Q: What does DFT (r²SCAN) give for ilmenite NiTiO3 (space group R-3) (start: r²SCAN)?
A: The E_g (r2SCAN starting point of G0W0) is 2.41 eV.